Calculated properties

DFT (r2SCAN) run on ScCo2Sn (space group Fm-3m) (remark: without LO-TO splitting) finished: highest phonon wavenumber at q = 0 (without LO–TO splitting) = 265 cm^-1
hybrid DFT (HSE06) run on ZrMoN (space group P4/nmm), uniaxial strain ∥ [110]: -1% finished: density of states within about 0.2 eV of the Fermi energy = 0.316 states/eV per atom
GFN1-xTB (tight binding) run on B5N3PAs (space group Imm2), +4.5% biaxial strain in the (100) plane, other dimensions held finished: calculated band gap = 1.5 eV
DFT (r2SCAN) run on LaNiP (space group I41md), at the lattice parameters of LaNiAs finished: calculated band gap = 0.0 eV
DFT (PBEsol) run on LaSi2NbO8 (space group I-4m2) finished: VRH shear modulus G = 67.73 GPa, Young's modulus (Voigt–Reuss–Hill average) = 181.2 GPa, elastic stiffness coefficient c11 = 337.2 GPa, elastic stiffness coefficient c12 = 52.31 GPa, elastic stiffness coefficient c13 = 123.6 GPa
mBEEF run on Cu2Al2STe3 (space group C2) finished: ΔEf = -0.5 eV atom⁻¹
hybrid DFT (HSE06) run on AgCaAsS4 (space group I-4) finished: calculated band gap = 2.7 eV
DFT (PBEsol) run on Au2InAlS2Se2 (space group C2), -1% (010) biaxial strain finished: E(ε) − E(0) = 0.860 meV atom⁻¹, half-trace of the in-plane stress tensor (compression negative) = -0.581 GPa
DFT-LDA run on CrRh (space group P4/mmm) finished: average volume per atom = 12 Å³ per atom
DFT (r2SCAN) run on Ag4In (space group I4/m) finished: average volume per atom = 18 Å³ per atom
DFT (r2SCAN) run on Sc2SiTe (space group R-3m), +1% (10-10) biaxial strain finished: out-of-plane strain ε⊥ for the (10-10) orientation = -0.734 %
DFT (PBEsol) run on ZnGa2SnN4 (space group Pmm2) finished: ΔEf = -0.3 eV atom⁻¹